CeNiF6 (space group R-3) by r2SCAN+U (remark: the magnetic order is undecided) -> total magnetic moment per atom 0.2 μB/atom
CuBa3O5 (space group I4/mcm) by r2SCAN -> total magnetic moment per atom 0.3 μB/atom
Cu2Cs4O3 (space group Cc) by r2SCAN -> total magnetic moment per atom 0.0 μB/atom
VHf2NaF11 (space group C2/m) by r2SCAN -> total magnetic moment per atom 0.0 μB/atom
LaMoN2H (space group P4/mmm) by r2SCAN -> total magnetic moment per atom 0.0 μB/atom
Pt3MnTl2S6 (space group P-3m1) by r2SCAN -> total magnetic moment per atom 0.0 μB/atom
α-VNaO2 by r2SCAN+U -> total magnetic moment per atom 0.0 μB/atom
OsWTa4Te2 (space group P4mm) by r2SCAN+rVV10 (remark: the magnetic order is undecided) -> total magnetic moment per atom 0.0 μB/atom
AlCdBa (space group Pnma) by r2SCAN+rVV10 -> total magnetic moment per atom 0.0 μB/atom
MoMnO4 (space group I4_1md) by r2SCAN+U -> total magnetic moment per atom 0.8 μB/atom
SiSCl2 (space group C2/m) by r2SCAN+D4 -> total magnetic moment per atom 0.0 μB/atom
RbNbF6 (space group R-3m) by PBE -> total magnetic moment per atom 0.0 μB/atom
MgBaSi (space group Cmc2_1) by r2SCAN -> total magnetic moment per atom 0.0 μB/atom
K4SeS2 (space group R-3m) by r2SCAN+rVV10 -> total magnetic moment per atom 0.0 μB/atom
Ca5B3O9F (space group Cm) by PBE -> total magnetic moment per atom 0.0 μB/atom
Na2FeTeO6 (space group C2/c) by r2SCAN -> total magnetic moment per atom 0.0 μB/atom
β-Y2Si2O7 (space group C2/m) by HSE06 -> total magnetic moment per atom 0.0 μB/atom
Mn2LiAsO6 (space group P1) by r2SCAN+U -> total magnetic moment per atom 0.0 μB/atom
hexagonal YO3H3 by r2SCAN -> total magnetic moment per atom 0.0 μB/atom
Fe2ZrSi2 (space group I4/mmm) by r2SCAN -> total magnetic moment per atom 0.0 μB/atom
CrLiGeO4 (space group Imma) by r2SCAN+U -> total magnetic moment per atom 0.0 μB/atom
Cu3I2Cl (space group C2/m) by HSE06+D3 -> total magnetic moment per atom 0.0 μB/atom
Pb3SiO5 (space group P-1) by PBE -> total magnetic moment per atom 0.0 μB/atom
Na2Ni3P2O10H2 (space group C2/m) by r2SCAN -> total magnetic moment per atom 0.0 μB/atom
PmNdN2 (space group R-3m) by r2SCAN+rVV10 (remark: 4f moments left out) -> total magnetic moment per atom 0.0 μB/atom
CdCu2SiSe4 (space group Pmn2_1) by HSE06 -> total magnetic moment per atom 0.0 μB/atom
MnU2Si3 (space group Pmm2) by r2SCAN -> total magnetic moment per atom 0.4 μB/atom
α-AlNaO2 (space group R-3m) by PBE -> total magnetic moment per atom 0.0 μB/atom
SrTl2Cl4 (space group P4/mmm) by r2SCAN+rVV10 -> total magnetic moment per atom 0.0 μB/atom
Ag3SbTe3 (space group R3c) by r2SCAN+rVV10 -> total magnetic moment per atom 0.0 μB/atom
Ca4U2O9 (space group Cc) by r2SCAN -> total magnetic moment per atom 0.0 μB/atom
GaIrCe (space group P-62m) by r2SCAN -> total magnetic moment per atom 0.0 μB/atom